polar orthorhombic (Pca21) ZrO2 with La on 12.5% of the cation sites and compensating vacancies on 3.12% of the O sites, (001) film at +2% biaxial strain, one quasi-random Zr28La4O62 cell, uniform polarization reversal through the tetragonal structure
functional: r²SCAN+rVV10
remark: not checked against measurements; the polar phase is strongly distorted; the tetragonal structure is distorted; the reversed state isn't stable
barrier toward the tetragonal phase: 5.7 meV per formula unit